Simulation summary

1. Ga2PAs [R3]: r²SCAN cell parameter a 9.652 angstrom, length of lattice vector c 11.81 angstrom
2. TaVN [P3m1], Bi_{Ta} defect, 1-in-9 replacement: PBEsol density of states within about 0.4 eV of the Fermi energy 0.598 states/eV per atom
3. Co2AgAl [P-6m2]: r²SCAN ΔHf 0.12 eV/atom
4. NbGeAs [P4/nmm], (100)-oriented surface, film 5.3 angstroms in thickness: r2SCAN+D3(BJ) surface energy per unit area 2.08 J m⁻²
5. FrZnBi [P-6m2], (11-20)-oriented surface, film 9.4 angstroms in thickness: PBEsol electron affinity 2.76 eV
6. Ta4N5 [I4/m], Fe_{Ta} defect, 1-in-16 replacement: HSE06 density of states within about 0.4 eV of the Fermi energy 0.141 states/eV per atom, spin polarization near the Fermi level -4.80 %, total spin moment ms of the cell 3.464 Bohr magnetons, largest local magnetic moment (spin contribution) 3.423 Bohr magnetons
7. Ti2Ag [I4/mmm]: optB86b-vdW density of states within about 0.4 eV of the Fermi energy 0.857 states/eV per atom
8. SrSiAs2 [I-42d], (110) surface, 10.1 Å film: N12-SX (remark: doubtful: it includes the strain energy of another functional's geometry) surface energy per unit area 0.53 J m⁻²
9. TaWSe3Te [P3m1], Sb substituting for Ta (next to 3 Se and 3 Te), 1 in 8: rev-vdW-DF2 (remark: doubtful: the cells may differ in a second way, such as a distortion that only some of them made, so their differences needn't come from the stated change) density of states within about 0.4 eV of the Fermi energy 0.351 states/eV per atom
10. Y5Bi4Se [I4/m]: vdW-DF-cx density of states within about 0.2 eV of the Fermi energy 0.244 states/eV per atom
11. NiS6F2 [C2/m], sheet, 1 layer: HSE06 (remark: not the ground state) largest local magnetic moment (spin contribution) 1.711 Bohr magnetons
12. Ni3InN [Pm-3m], Zn substituting for In, 1 in 8: optPBE-vdW substitution energy -0.29 eV
13. TiSn3S4Se4 [Pm]: HSE06+D3(BJ) calculated largest energy gap near the Fermi level 0.271 eV, calculated electronic gap between occupied and empty levels 0.271 eV
14. Ti5Zn4Al [P4/mmm], (110) surface, 4.0 Å film: HSE06 magnetic moment per atom 0.62 μB/atom
15. Li5CuO4 [P-1]: PBEsol calculated Eg^dir 1.119 eV
16. Hf4SSeTe6 [Pm], In_{Hf} defect (site 2 of 4), 25% In substitution: r2SCAN+D3(BJ) (remark: doubtful) length of lattice vector c 13.97 angstrom
17. MgLa2Al [P4/mmm], (110)-oriented surface, film 10.7 angstroms in thickness: PBEsol (remark: doubtful: the cells may differ in a second way, such as a distortion that only some of them made, so their differences needn't come from the stated change) density of states within about 0.2 eV of the Fermi energy 1.180 states/eV per atom
18. RbI3 [Pnma], (001)-oriented surface, film 14.7 angstroms in thickness: LDA (remark: doubtful: it includes the strain energy of another functional's geometry) surface energy per unit area 0.14 J m⁻²
19. Hf4NbN5 [I4/m], (001)-oriented surface, film 6.7 angstroms in thickness: HSE06 (remark: doubtful: it includes the strain energy of another functional's geometry) surface energy per unit area 1.55 J m⁻²
20. In2Ga3P2Sb3 [Cm], Sn_{In} defect (next to 2 P and 2 Sb), 1-in-6 replacement: PBEsol (remark: doubtful) substitution energy 0.55 eV
21. Mn2CoPtNi2Al2 [P-4m2]: optPBE-vdW density of states within about 0.4 eV of the Fermi energy 0.523 states/eV per atom, spin polarization near the Fermi level 6.40 %, largest local magnetic moment (spin contribution) 3.170 Bohr magnetons
22. HfTiGe2O8 [Pm], F_{O} defect (site 7 of 8), 1-in-32 replacement: PBEsol substitution energy 0.03 eV
23. Nb3VGa2C2 [P3m1]: PBEsol atomic volume 13.6 Å3/atom
24. YMnAu4, (110) thin film, ~8 Å thick, outermost Au replaced by Cu: HSE06 largest local magnetic moment (spin contribution) 4.522 Bohr magnetons
25. Ge5S2Se2Te [Cm], (010)-oriented surface, film 7.8 angstroms in thickness: LDA ionization potential 5.07 eV
26. Sr4Te3 [R-3m], (10-11)-oriented surface, film 11.9 angstroms in thickness: PET-OMat-S (machine-learned potential) surface energy per unit area 0.54 J m⁻²
27. LiBaBi [P63/mmc]: SevenNet-0 (machine-learned potential) (remark: without LO-TO splitting) ω_max(Γ) 279 cm-1
28. RuNi2Cu [P-6m2], V_{Ni}⁰ defect, pure-element reservoirs, 36-atom supercell: PBEsol E_f 1.78 eV
29. WMo2CrN4 [P3m1], C_{N} defect (site 5 of 8), 12.5% C substitution: r²SCAN cell parameter a 2.814 angstrom, length of lattice vector c 22.37 angstrom, average distance from the dopant site to its 6 nearest neighbors 2.056 angstrom, volumetric strain based on volume per atom 0.268 %
30. Sr2CuO2ClI [I4mm], (100)-oriented surface, film 9.9 angstroms in thickness: HISS density of states within about 0.2 eV of the Fermi energy 0.169 states/eV per atom
31. AuCoF6, neutral F vacancy (site 2 of 3) in a sheet, 32-atom cell: LDA+U (remark: doubtful) ionization potential 7.87 eV
32. NaCd2GaO4 [I-42m]: GW (G0W0 from r2SCAN) calculated largest energy gap near the Fermi level 1.818 eV, calculated electronic gap between occupied and empty levels 1.818 eV